Simulation summary

| Formula | Symmetry | Method | Elastic constant (C11) [GPa] | Elastic constant (C12) [GPa] | Elastic constant (C13) [GPa] | Elastic constant (C33) [GPa] | Elastic constant (C44) [GPa] |
|---|---|---|---|---|---|---|---|
| ZnLaGe | P6_3/mmc | r2SCAN meta-GGA | 153 | 33.7 | 53.8 | 95.2 | 60.3 |